DFT results

DD-r2SCAN predicts that a defect pair of germanium incorporated on the silicon sublattice and boron incorporated on the carbon sublattice in 4H-SiC (in its lowest form at each charge) (remark: not checked against measurements) has a relaxation volume (charge state -1, electron reservoir at the VBM) of 8.1 Å^3, a relaxation volume ΔV_rel of the -1 charge state, Fermi energy at the conduction band edge of 7.6 Å^3, a dE_f/dε_∥ ((001) biaxial strain, tension positive, charge state -1, EF = E_VBM) of -180 meV/%, a lowest slope of formation energy vs. tensile strain among defect orientations, uniaxial stress along [100], charge -1, Fermi level at the valence band maximum of -75 meV/% and a max. dE_f/dε over orientations (uniaxial stress ∥ [100], tensile ε > 0, q = -1, EF = E_VBM) of -70 meV/%.